Computed values

crystal & system & method & remark & result \\
\hline
gaseous LaCl3(CO) & name: carbonyltrichlorolanthanum & binary-encounter-Bethe (BEB) theory on Hartree-Fock orbitals with an ωB97M-V threshold & not checked against measurements & total electron impact ionisation cross-section at 12 eV 0.323 Å²; total electron impact ionisation cross-section at 15 eV 2.75 Å²; total electron impact ionisation cross-section at 20 eV 6.68 Å²; total electron impact ionisation cross-section at 30 eV 11.8 Å²; total electron impact ionisation cross-section at 50 eV 16.0 Å²; total electron impact ionisation cross-section at 70 eV 16.9 Å² \\
Al(111) with no preadsorbed species & band of the antisymmetric Ru-Al stretch of Al bonded to eight Al and Ru (mixed with the motion of the slab's own bonds; one mode per cell) at the reacting site after the step RuCp2 → Ru(C5H5)* + C5H5*, 1.1 nm² surface cell & r2SCAN+rVV10 & not checked against measurements; the product may have lower forms; less sure, as it couples to atoms that were held & IR intensity per cell with the field normal to the surface 0.0 km/mol \\